Computed values

According to r2SCAN+rVV10, HgCdTe₂ (P-4m2) has a Pugh's ductility index (B/G) of 3.19, a longitudinal wave speed c_L of 2.99 km/s, a transverse elastic wave velocity v_t of 1.41 km/s, a mean sound speed of 1.58 km/s, a θ_D of 144 K and a minimum lattice thermal conductivity of 0.30 W/m·K. At the r2SCAN meta-GGA level, Fe3GaAs (P-6m2) shows a mean Bader charge on iron atoms of 0.22 e, a mean Bader charge on gallium atoms of 0.03 e and a mean Bader charge on arsenic atoms of -0.70 e. According to r2SCAN meta-GGA, Rb₃Ca₂H₄F₃ (Immm) has a principal EFG component V_zz at the Ca site of 1.17 ×10²¹ V/m², a Ca quadrupolar asymmetry parameter η_Q of 0.78, a magnitude of C_Q(Ca) of 1.16 MHz and a position of the highest-frequency peak in the calcium NQR spectrum of 0.232 MHz. At the r2SCAN meta-GGA level, Sc₂Mn₃Ru (C2/m) shows a density of states at the Fermi energy of 0.65 per eV per atom. At the HSE06 hybrid DFT level, Sr₄Mn₂O₇ (P2₁/c) shows a theoretical direct band gap of 3.67 eV. According to r2SCAN+U shifted to the HSE06 gap, InV(PO4)2 (C2/m) has a n_b(589 nm) of 1.72, a n at 589 nm along the indicatrix axis 23° from the crystallographic c axis of 1.77 and a n (λ = 589 nm, E at 23° to a) of 1.84. According to r2SCAN meta-GGA, SrAg4Ga (Cmmm) has a bulk modulus K of 70 GPa. According to r2SCAN+rVV10, RbCuCrTe₂Se (P2₁/m) has a total magnetic moment per atom of 0.42 μ_B/atom. At the r2SCAN meta-GGA level, Ca3Ag3SiP2 (P-62m) shows a bulk modulus K of 72 GPa. At the r2SCAN meta-GGA level, TaRhP (Pnma) shows a reflectivity (450 nm) of 49 %, a reflectivity (550 nm) of 51 %, a reflectivity (633 nm) of 53 % and a reflectivity (650 nm) of 53 %. According to r2SCAN+rVV10, EuOs4Sb12 (Im-3) has an elastic stiffness C11 of 218 GPa, an elastic stiffness C12 of 57.4 GPa and an elastic stiffness C44 of 44.3 GPa. At the HSE06 hybrid DFT level, Sr₂GaRuO₆ (Fm-3m) shows a theoretical energy band gap of 2.14 eV. At the r2SCAN+rVV10 level, HgS (Pmn21) shows an energy above hull (E_hull) of 82 meV atom⁻¹, a cohesive energy of the solid of 2.07 eV per atom, a density ρ of 8.14 g cm⁻³ and an energy of formation including the spin-orbit interaction of -0.168 eV per atom. Experimentally, HgS (phase not stated) has a cohesive energy of 95 kcal/mol, a density of 8.1 g/cm³ and a formation enthalpy of -58.2 kJ/mol (298 K). According to r2SCAN+rVV10, C₂₀H₁₂N₂O₂ (P-1) has a magnitude of C_Q(N) of 3.16 MHz and a position of the highest-frequency peak in the nitrogen NQR spectrum of 2.67 MHz. According to r2SCAN meta-GGA, Ba₃Ir₂O₉ (R-3c) has a m_e* in the ab plane of 11 m0 and an electron mass parallel to the c-axis of 18 m0. According to r2SCAN meta-GGA, V6PtSn (Pm-3) has a d_NN(V–V) of 2.36 Å, a nearest-neighbour bond length d(V–Pt) of 2.71 Å and a nearest-neighbour bond length d(V–Sn) of 2.75 Å.